DFT results

Q: What does PBEsol give for substitutional Na on the vanadium site in trirutile Ta₂VO₆ (1 in 4) (remark: not the ground state)?
A: The net spin moment of the cell is 8 μB and the largest spin moment on one atom is 1.887 μB.

Q: What does PBEsol give for substitutional S on the O site (next to 1 Fe) in orthorhombic K₂NaFeO₃ in Cmme, #67 (1 in 12)?
A: The net spin moment of the cell is 0.000 μB and the largest spin moment on one atom is 3.394 μB.

Q: What does LDA+U give for substitutional Pt on the Zn site in chalcopyrite ZnSiP₂ in I-42d, #122 (25% Pt) (remark: doubtful)?
A: The net spin moment of the cell is 0.098 μB.

Q: What does GAM give for substitutional P on the Se site in tetragonal CdInAlSe₄ in I-4, #82 (1 in 20)?
A: The net spin moment of the cell is 0.999 μB and the largest spin moment on one atom is 0.380 μB.

Task: estimate the r2SCAN+rVV10 result for substitutional Hf on the vanadium site (site 3 of 3) in monoclinic Ba₂V₃O₉ in P2₁, #4 (1 in 6).
Answer: net spin moment of the cell 1 μB

Task: estimate the LDA result for a neutral Cs vacancy in cubic CsRbTe in F-43m, #216 (24-atom cell).
Answer: net spin moment of the cell 0.998 μB and largest spin moment on one atom 0.068 μB

Q: What does r²SCAN give for a neutral As vacancy (7-fold site) in monoclinic Ba₂Cd₂As₃ in C2/m, #12 (42-atom cell) (remark: doubtful: the moment doesn't fit the electron count, so bands are partly filled on this k-mesh)?
A: The net spin moment of the cell is 0.500 μB and the largest spin moment on one atom is 0.026 μB.

Q: What does r²SCAN give for In substituting for Mg (site 1 of 3) in MgTe in R3m (1 in 21)?
A: The net spin moment of the cell is 1 μB and the largest spin moment on one atom is 0.251 μB.

Q: What does r²SCAN give for a neutral Ti vacancy (site 1 of 3) in monoclinic Ti₃SiO₈ in Pm, #6 (24-atom cell)?
A: The net spin moment of the cell is 2 μB and the largest spin moment on one atom is 0.822 μB.

Q: What does PBEsol give for a neutral Te vacancy (6-fold site) in orthorhombic CsGdZnTe₃ in Cmcm, #63 (36-atom cell)?
A: The net spin moment of the cell is 42 μB and the largest spin moment on one atom is 6.935 μB.

Q: What does AM05 give for a neutral H vacancy (site 3 of 3) in tetragonal RbKCaH₄ in I4mm, #107 (35-atom cell) (remark: doubtful: a missing or small moment may come from starting with too little spin, or none)?
A: The net spin moment of the cell is 0.000 μB and the largest spin moment on one atom is 0.000 μB.

Task: estimate the PBEsol+SOC result for Cu substituting for Sn in SnZrCl6 in R-3 (1 in 4).
Answer: net spin moment of the cell 0.999 μB, largest spin moment on one atom 0.478 μB and largest orbital moment on one atom, in size 0.082 μB

Task: estimate the TM result for a neutral Sn vacancy (next to 6 Ca and 3 Sr) in trigonal SrCaSn in P31m, #157 (27-atom cell) (remark: doubtful).
Answer: net spin moment of the cell 0.270 μB and largest spin moment on one atom 0.007 μB

Q: What does TM give for Fe substituting for Ge in GeAs2Te4 in R-3m (14.3% Fe)?
A: The net spin moment of the cell is 4 μB and the largest spin moment on one atom is 3.094 μB.

Q: What does r²SCAN give for substitutional Zr on the Mg site in chalcopyrite MgGeP₂ (1 in 10)?
A: The net spin moment of the cell is 2 μB and the largest spin moment on one atom is 0.704 μB.

Q: What does PBEsol+SOC give for a neutral Al vacancy (site 3 of 3) in Sc4Al3N7 in Cm (42-atom cell)?
A: The net spin moment of the cell is 0.996 μB, the largest spin moment on one atom is 0.155 μB and the largest orbital moment on one atom, in size is 0.000 μB.

Q: What does MS1 give for a neutral Ag vacancy in rhombohedral Rb₅AgSb₂ in R-3m, #166 (32-atom cell)?
A: The net spin moment of the cell is 0.999 μB and the largest spin moment on one atom is 0.145 μB.

Task: estimate the BLYP result for substitutional Ti on the La site in A-type La₂O₃ (1 in 18).
Answer: net spin moment of the cell 1 μB and largest spin moment on one atom 0.484 μB

Q: What does r²SCAN give for substitutional Ge on the Ga site in triclinic CrGaSe₃ in P-1, #2 (1 in 6)?
A: The net spin moment of the cell is 17 μB and the largest spin moment on one atom is 3.046 μB.

Q: What does r²SCAN give for substitutional Bi on the Te site (site 2 of 3) in triclinic K₂Sb₂SeTe₃ in P1, #1 (1 in 12)?
A: The net spin moment of the cell is 1 μB and the largest spin moment on one atom is 0.413 μB.

Q: What does MVS give for substitutional Sb on the Te site (site 1 of 5) in monoclinic Mg₂Cd₂ZnTe₅ in Cm, #8 (1 in 15) (remark: doubtful)?
A: The net spin moment of the cell is 1.015 μB.

Q: What does r²SCAN give for a neutral Be vacancy (site 1 of 4) in trigonal Be₄CdZn₃Te₈ in P3m1, #156 (48-atom cell) (remark: doubtful: the moment doesn't fit the electron count, so bands are partly filled on this k-mesh)?
A: The net spin moment of the cell is 1.125 μB and the largest spin moment on one atom is 0.146 μB.

Task: estimate the r²SCAN result for substitutional Cu on the Zn site in trigonal NaLiZnO₂ in P3m1, #156 (1 in 9).
Answer: net spin moment of the cell 1 μB and largest spin moment on one atom 0.615 μB

Task: estimate the B3LYP result for substitutional H on the O site in antiperovskite Ba₃SnO in Pm-3m, #221 (1 in 8).
Answer: net spin moment of the cell 3 μB and largest spin moment on one atom 0.161 μB